| formula | space group | system | theory | remark | result |
|---|---|---|---|---|---|
| θ-TaN | P-6m2 | vacancy of N | r2SCAN meta-GGA | not checked against measurements | relaxation volume -0.2 Å³; slope of the defect formation energy versus biaxial strain in the (001) plane (tensile positive) 48 meV/%; strain derivative of the defect formation energy under uniaxial tension along [100] 17 meV/% |
| amorphous InGaZnO4 (cooled at 3 K/ps) | - | O atom (neighbours Zn at 1.94 Å (which has 4 O), Zn at 1.96 Å (5 O), In at 2.30 Å (5 O); 2.32 Å from the defect) at interstitial H (charge 0; as H on metal; nearest metals Zn at 1.8 Å, Zn at 1.9 Å, Ga at 2.5 Å, Zn at 2.8 Å and Ga at 3.2 Å) | r2SCAN meta-GGA | a learned potential made the glass; the structure isn't a minimum in HSE06; this form is never the stable one in HSE06 | s-projected atomic spin population (PAW sphere) 0.006 electrons; p-projected spin density integrated over the atomic PAW sphere 0.167 electrons |